TaMo, (010)-oriented slab, roughly 14 Å in thickness, a {110} face of the cubic parent, outermost tantalum substituted with tungsten by DFT (r2SCAN) => DOS near EF (about ±0.2 eV) 0.614 states/eV per atom
In2CO in P3m1, (11-20) surface, 3.7 Å film by DFT (PBEsol) => electron affinity χ 4.8 eV